First-principles data

r²SCAN with HSE06's shift run on Te47Ge34Sb19 glass (remark: a learned potential made the glass) finished: refractive index at 1550 nm = 4.975
r²SCAN with HSE06's shift run on Se37S31As19Te13 glass (remark: a learned potential made the glass) finished: refractive index at 1550 nm = 3.038
r²SCAN with HSE06's shift run on Se86Sn9Ge5 glass (remark: a learned potential made the glass) finished: refractive index at 1550 nm = 2.638
r²SCAN with HSE06's shift run on Ge35Te35Sn15Se15 glass (remark: a learned potential made the glass) finished: refractive index at 1550 nm = 4.642
r²SCAN with HSE06's shift run on amorphous Ge12Sn5S45Te38 (remark: a learned potential made the glass) finished: refractive index at 1550 nm = 3.014
r²SCAN with HSE06's shift run on Te36S27Sb20Ge17 glass (remark: a learned potential made the glass) finished: refractive index at 1550 nm = 3.483
r²SCAN with HSE06's shift run on Se82Te13Ag5 glass (remark: a learned potential made the glass) finished: refractive index at 1550 nm = 3.299
r²SCAN with HSE06's shift run on amorphous As35Sb20Ge15Te30 (remark: a learned potential made the glass) finished: refractive index at 1550 nm = 4.685